First-principles data

1. N(CH3)2 adsorbed on the Cu (111) facet: rev-vdW-DF2 d(N_ads–Cu_surf), shortest 2.02 Å, internal C-H bond length of the adsorbate 1.11 Å, internal C-N bond length of the adsorbate 1.47 Å